Computed values

| formula | space group | case | functional | ²⁷Al quadrupolar coupling constant [MHz] | atomic spin population (Voronoi partitioning) [electrons] |
|---|---|---|---|---|---|
| wurtzite AlN | P63mc | Ca on Al's site, charge +1, spin 1, about Cs symmetry, nucleus: Al with 4 N at 1.85 to 1.94 Å, 1.94 Å from the atom with the most spin, mean of 2 alike | r²SCAN on HSE06 geometries | 8.64 | -0.003 |
| alpha-alumina | - | Ni_i, charge +2, spin 1, about S6 symmetry, nucleus: Al with 6 O at 1.82 to 1.98 Å and 1 Ni at 2.24 Å, 2.24 Å from the atom with the most spin, mean of 2 alike | DD-PBE0 on HSE06 geometries | -1.94 | -0.006 |